Crystal	Space group	Functional	Result
CuBe	Pm-3m	r2SCAN	minimum Cu–Be interatomic distance 2.31 Å
Y5Sc4Rh4	I4/m	r2SCAN	minimum Sc–Rh interatomic distance 2.63 Å; minimum Y–Rh interatomic distance 2.92 Å
Sc3NiPt2	P-3m1	r2SCAN	minimum Sc–Ni interatomic distance 2.75 Å; minimum Sc–Pt interatomic distance 2.75 Å
RbBa2NpO5	Immm	r2SCAN	minimum Np–O interatomic distance 2.13 Å; minimum Ba–O interatomic distance 2.60 Å; minimum Rb–O interatomic distance 3.28 Å